Crystal, Space group, System, Method, Remark, Substitution energy [eV]
In₃Al₂P₅, Cm, "Sn substitutional on Al (site 1 of 2), 1/6 substitution", PET-OMat-S (machine-learned potential), -, 1.32
NbRh, P4/mmm, "Re substitutional on Nb, 1/16 substitution", r2SCAN, doubtful, -0.02
Ta₃B₄, Immm, "Ca substitutional on Ta (7-fold site), 1/15 substitution", PBEsol, -, 2.65
NaAlPb₂O₆, R3, "Li substitutional on Na, 1/4 substitution", MACE-MPA-0 (machine-learned potential), -, -0.51
CsAlTe2, C2, "Sb substituting for Te (4-fold site), 1 in 16", MACE-MPA-0 (machine-learned potential), doubtful: it relaxed to a cell whose proportions differ from the given one's by over 8%, 1.14
rock-salt ScS, Fm-3m, "O substituting for S, 1 in 16", PBEsol, -, -1.00
ullmannite-type IrSbSe, P213, "Ru substituting for Ir, 1 in 8", MACE-MPA-0+D3(BJ) (machine-learned potential), -, 0.45
Ca2SnO4, Pbam, "As substituting for Sn, 1 in 4", PBEsol, -, 2.48